Calculated properties

Te2SeO7 (Pmn2_1), n-type carriers by r²SCAN + SOC => Seebeck coefficient at 900 K (doping 1e+18 per cm³) -775 μV/K, Seebeck coefficient at 900 K (doping 1e+19 per cm³) -577 μV/K, Seebeck coefficient at 900 K (doping 1e+20 per cm³) -379 μV/K, Seebeck coefficient at 900 K (doping 1e+21 per cm³) -182 μV/K
Cu2SO4 (Fddd), electrons by HSE06 + SOC => Seebeck coefficient at 900 K (doping 1e+18 per cm³) -616 μV/K, Seebeck coefficient at 900 K (doping 1e+19 per cm³) -418 μV/K, Seebeck coefficient at 900 K (doping 1e+20 per cm³) -226 μV/K, Seebeck coefficient at 900 K (doping 1e+21 per cm³) -74 μV/K
wurtzstannite copper zinc silicon selenide, p-type conduction by r²SCAN + SOC (remark: The undoped crystal's own electrons and holes change the coefficient by 10 μV/K or more up to 10¹⁸ per cm³ at 900 K, and the second set's often at heavier doping and lower temperature too. Those values hang on the gap, and on giving electrons and holes the same relaxation time. r2SCAN usually makes a gap too narrow. HSE06 gives these bands a gap of 1.64 eV) => Seebeck coefficient at 900 K (doping 1e+18 per cm³) 560 μV/K, Seebeck coefficient at 900 K (doping 1e+19 per cm³) 480 μV/K, Seebeck coefficient at 900 K (doping 1e+20 per cm³) 293 μV/K, Seebeck coefficient at 900 K (doping 1e+21 per cm³) 146 μV/K
KAuTe (P63/mmc), electrons by r²SCAN + SOC (remark: The undoped crystal's own electrons and holes change the coefficient by 10 μV/K or more up to 10¹⁹ per cm³ at 300 K, up to 10¹⁹ at 600 K and up to 10²⁰ at 900 K, and the second set's often at heavier doping and lower temperature too. Those values hang on the overlap, and on giving electrons and holes the same relaxation time. r2SCAN can close a real gap) => Seebeck coefficient at 900 K (doping 1e+18 per cm³) -61 μV/K, Seebeck coefficient at 900 K (doping 1e+19 per cm³) -66 μV/K, Seebeck coefficient at 900 K (doping 1e+20 per cm³) -72 μV/K
2H-silver aluminium oxide, p-type conduction by r²SCAN + SOC => Seebeck coefficient at 900 K (doping 1e+18 per cm³) 889 μV/K, Seebeck coefficient at 900 K (doping 1e+19 per cm³) 690 μV/K, Seebeck coefficient at 900 K (doping 1e+20 per cm³) 492 μV/K, Seebeck coefficient at 900 K (doping 1e+21 per cm³) 291 μV/K
Cd(CH4N2S)2(SCN)2 (bis(thiourea) cadmium thiocyanate) (P-1), n-type carriers by HSE06 + SOC => Seebeck coefficient at 900 K (doping 1e+18 per cm³) -759 μV/K, Seebeck coefficient at 900 K (doping 1e+19 per cm³) -561 μV/K, Seebeck coefficient at 900 K (doping 1e+20 per cm³) -362 μV/K, Seebeck coefficient at 900 K (doping 1e+21 per cm³) -160 μV/K
AlYSr2S5 (Cmc2_1), p-type conduction by HSE06 + SOC => Seebeck coefficient at 900 K (doping 1e+18 per cm³) 704 μV/K, Seebeck coefficient at 900 K (doping 1e+19 per cm³) 506 μV/K, Seebeck coefficient at 900 K (doping 1e+20 per cm³) 313 μV/K, Seebeck coefficient at 900 K (doping 1e+21 per cm³) 153 μV/K
Bi2PrO4Cl (P4/mmm), p-type conduction by r²SCAN + SOC => Seebeck coefficient at 900 K (doping 1e+18 per cm³) 776 μV/K, Seebeck coefficient at 900 K (doping 1e+19 per cm³) 579 μV/K, Seebeck coefficient at 900 K (doping 1e+20 per cm³) 382 μV/K, Seebeck coefficient at 900 K (doping 1e+21 per cm³) 196 μV/K
Cs2NiF6 (caesium hexafluoronickelate(IV)) (Fm-3m), n-type carriers by HSE06 + SOC (remark: The electrons are so heavy that they may hop rather than move in bands, which the calculation assumes) => Seebeck coefficient at 900 K (doping 1e+18 per cm³) -832 μV/K, Seebeck coefficient at 900 K (doping 1e+19 per cm³) -634 μV/K, Seebeck coefficient at 900 K (doping 1e+20 per cm³) -435 μV/K, Seebeck coefficient at 900 K (doping 1e+21 per cm³) -234 μV/K
K4Be3O5 (C2/c), electrons by r²SCAN + SOC => Seebeck coefficient at 900 K (doping 1e+18 per cm³) -552 μV/K, Seebeck coefficient at 900 K (doping 1e+19 per cm³) -355 μV/K, Seebeck coefficient at 900 K (doping 1e+20 per cm³) -172 μV/K
Bi2GeSe4 (R3m), p-type conduction by HSE06 + SOC => Seebeck coefficient at 900 K (doping 1e+18 per cm³) 3 μV/K, Seebeck coefficient at 900 K (doping 1e+19 per cm³) 12 μV/K, Seebeck coefficient at 900 K (doping 1e+20 per cm³) 83 μV/K, Seebeck coefficient at 900 K (doping 1e+21 per cm³) 66 μV/K
Ag2Te4O11 (P-1), n-type carriers by HSE06 + SOC => Seebeck coefficient at 900 K (doping 1e+18 per cm³) -689 μV/K, Seebeck coefficient at 900 K (doping 1e+19 per cm³) -491 μV/K, Seebeck coefficient at 900 K (doping 1e+20 per cm³) -295 μV/K, Seebeck coefficient at 900 K (doping 1e+21 per cm³) -102 μV/K
Ba2TlSbO6 (Fm-3m), n-type carriers by HSE06 + SOC => Seebeck coefficient at 900 K (doping 1e+18 per cm³) -393 μV/K, Seebeck coefficient at 900 K (doping 1e+19 per cm³) -207 μV/K, Seebeck coefficient at 900 K (doping 1e+20 per cm³) -70 μV/K
Zr3Sr2O8 (C2/m), n-type carriers by r²SCAN + SOC => Seebeck coefficient at 900 K (doping 1e+18 per cm³) -712 μV/K, Seebeck coefficient at 900 K (doping 1e+19 per cm³) -514 μV/K, Seebeck coefficient at 900 K (doping 1e+20 per cm³) -319 μV/K, Seebeck coefficient at 900 K (doping 1e+21 per cm³) -149 μV/K
AuAsO4 (C2/c), electrons by r²SCAN + SOC => Seebeck coefficient at 900 K (doping 1e+18 per cm³) -834 μV/K, Seebeck coefficient at 900 K (doping 1e+19 per cm³) -635 μV/K, Seebeck coefficient at 900 K (doping 1e+20 per cm³) -437 μV/K, Seebeck coefficient at 900 K (doping 1e+21 per cm³) -238 μV/K
Ga2BaH2 (P-3m1), p-type conduction by HSE06 + SOC => Seebeck coefficient at 900 K (doping 1e+18 per cm³) -29 μV/K, Seebeck coefficient at 900 K (doping 1e+19 per cm³) -26 μV/K, Seebeck coefficient at 900 K (doping 1e+20 per cm³) 12 μV/K, Seebeck coefficient at 900 K (doping 1e+21 per cm³) 50 μV/K
Sb2TeS5 (Cmcm), n-type carriers by HSE06 + SOC => Seebeck coefficient at 900 K (doping 1e+18 per cm³) -326 μV/K, Seebeck coefficient at 900 K (doping 1e+19 per cm³) -364 μV/K, Seebeck coefficient at 900 K (doping 1e+20 per cm³) -197 μV/K, Seebeck coefficient at 900 K (doping 1e+21 per cm³) -18 μV/K
CaZnS2O8 (C2/m), n-type carriers by r²SCAN + SOC => Seebeck coefficient at 900 K (doping 1e+18 per cm³) -561 μV/K, Seebeck coefficient at 900 K (doping 1e+19 per cm³) -364 μV/K, Seebeck coefficient at 900 K (doping 1e+20 per cm³) -178 μV/K
YAgS2 (P3m1), electrons by r²SCAN + SOC => Seebeck coefficient at 900 K (doping 1e+18 per cm³) -778 μV/K, Seebeck coefficient at 900 K (doping 1e+19 per cm³) -579 μV/K, Seebeck coefficient at 900 K (doping 1e+20 per cm³) -382 μV/K, Seebeck coefficient at 900 K (doping 1e+21 per cm³) -195 μV/K
tetragonal strontium zirconium trioxide, p-type conduction by HSE06 + SOC => Seebeck coefficient at 900 K (doping 1e+18 per cm³) 872 μV/K, Seebeck coefficient at 900 K (doping 1e+19 per cm³) 674 μV/K, Seebeck coefficient at 900 K (doping 1e+20 per cm³) 475 μV/K, Seebeck coefficient at 900 K (doping 1e+21 per cm³) 280 μV/K
Ba4PtO6 (R-3c), holes by r²SCAN + SOC => Seebeck coefficient at 900 K (doping 1e+18 per cm³) 767 μV/K, Seebeck coefficient at 900 K (doping 1e+19 per cm³) 569 μV/K, Seebeck coefficient at 900 K (doping 1e+20 per cm³) 371 μV/K, Seebeck coefficient at 900 K (doping 1e+21 per cm³) 180 μV/K
Pb2ZrTiO6 (Cm), holes by HSE06 + SOC => Seebeck coefficient at 900 K (doping 1e+18 per cm³) 630 μV/K, Seebeck coefficient at 900 K (doping 1e+19 per cm³) 433 μV/K, Seebeck coefficient at 900 K (doping 1e+20 per cm³) 252 μV/K, Seebeck coefficient at 900 K (doping 1e+21 per cm³) 129 μV/K
HgNa2O2 (I4/mmm), p-type conduction by r²SCAN + SOC => Seebeck coefficient at 900 K (doping 1e+18 per cm³) 869 μV/K, Seebeck coefficient at 900 K (doping 1e+19 per cm³) 670 μV/K, Seebeck coefficient at 900 K (doping 1e+20 per cm³) 472 μV/K, Seebeck coefficient at 900 K (doping 1e+21 per cm³) 275 μV/K
GeSb2Se4 (R3m), p-type conduction by r²SCAN + SOC (remark: The undoped crystal's own electrons and holes change the coefficient by 10 μV/K or more up to 10¹⁹ per cm³ at 300 K, up to 10²⁰ at 600 K and up to 10²⁰ at 900 K, and the second set's often at heavier doping and lower temperature too. Those values, of which some even have their sign reversed, hang on the gap, and on giving electrons and holes the same relaxation time. r2SCAN usually makes a gap too narrow. HSE06 gives these bands a gap of 0.08 eV) => Seebeck coefficient at 900 K (doping 1e+18 per cm³) -2 μV/K, Seebeck coefficient at 900 K (doping 1e+19 per cm³) 17 μV/K, Seebeck coefficient at 900 K (doping 1e+20 per cm³) 122 μV/K, Seebeck coefficient at 900 K (doping 1e+21 per cm³) 73 μV/K